DFT results

Calculations on one CO molecule in densified amorphous SiO2 (at one cell's lowest site, centred 2.99 Å from the nearest atom of the undisturbed glass, closest contact O to O 2.91 Å) with rev-vdW-DF2 on r2SCAN+rVV10 geometries (remark: not checked against measurements; the glass is a bond-switching model) yield an E(host + dissolved gas) − E(host) − E(free gas) of -0.26 eV.
Calculations on an antipolar Pbca ZrO₂ (010) slab in vacuum (6 cation layers) (hkl in the 10.1 × 5.3 × 5.1 Å cell setting, 2 H₂O/51 Å² adsorbed on each face) with one-shot HSE06 on r2SCAN+rVV10 orbitals and geometries (remark: not checked against measurements; sensitive to the arrangement of H) yield an ionization potential change ΔI compared with the bare slab (bulk valence band top to vacuum level, both faces averaged) of -1.71 eV.
Calculations on the reaction Si₃Cl₈(g) + e⁻ → SiCl₃SiCl₂SiCl₂(g) + Cl⁻(g) (parent molecule: octachlorotrisilane) with r2SCAN-D4//ωB97X-D3(BJ) (remark: not checked against measurements) yield an Eth (thermochemical, 0 K) of 0.87 eV.
Calculations on the gas-phase reaction SnPhCl3 → SnCl3 + Ph with PBE0-D3(BJ) yield a Sn-L bond length in the reactant (L = leaving ligand, bound through C) of 2.105 Å, a total Mayer-Wiberg bond order to the leaving ligand of 0.83, a k_rel (relaxed force constant) of the bond undergoing dissociation of 240 N/m, a net Bader charge on the leaving group in the reactant of -0.25 e and an unrelaxed electronic dissociation energy of 322 kJ/mol.